optB88-vdW//rev-vdW-DF2 run on the reaction Ti(N(CH3)2)2(C2H5)Cl* + H* → Ti(N(CH3)2)2Cl* + C2H6* on Al-terminated Al3Ti(110) (remark: the same calculation in rev-vdW-DF2 missed its lab check) finished: Ea relative to separately adsorbed reactants = 0.57 eV
RPBE//rev-vdW-DF2 run on Mo(CH2CHCH2)* + O* -> Mo(CH2CCH2)* + OH* on Mo (111) finished: Ea relative to separately adsorbed reactants = 1.16 eV
optB88-vdW//rev-vdW-DF2 run on CH3C(C)CHC(C)CH2* + O* -> CH3C(C)CHC(C)CH* + OH* on Ru (0001) (remark: the same calculation in rev-vdW-DF2 missed its lab check) finished: Ea relative to separately adsorbed reactants = 1.86 eV
optB88-vdW//rev-vdW-DF2 run on reaction of adsorbed TaHBr4 with adsorbed H to form adsorbed TaBr4 and adsorbed H2 on the Al-terminated (110) facet of Al3Ta (remark: the same calculation in rev-vdW-DF2 missed its lab check) finished: Ea relative to separately adsorbed reactants = 1.23 eV
RPBE//rev-vdW-DF2 run on CHNC(CH3)NC* + O* -> CNC(CH3)NC* + OH* on Co (0001) finished: Ea relative to separately adsorbed reactants = 1.00 eV
r2SCAN+rVV10//rev-vdW-DF2 run on CHCHCCHO* + O* -> CHCHCCO* + OH* on Cu (111) (remark: the same calculation in rev-vdW-DF2 missed its lab check) finished: Ea relative to separately adsorbed reactants = 1.53 eV
r2SCAN+rVV10//rev-vdW-DF2 run on reaction Rh(Cp)* + O* → Rh(cyclo[CCHCHCHCH])* + OH* on Rh(211) (remark: the same calculation in rev-vdW-DF2 missed its lab check; the slab's lower magnetic state isn't used) finished: Ea relative to separately adsorbed reactants = 1.24 eV
rev-vdW-DF2 run on reaction TiCl4* + Si* → TiCl3* + SiCl* on Si/Ti-terminated C54-TiSi2(131) (axes a < b < c) (remark: this method missed its lab check; the barrier may be too low, as DFT didn't follow the whole path) finished: Ea relative to separately adsorbed reactants = 0.92 eV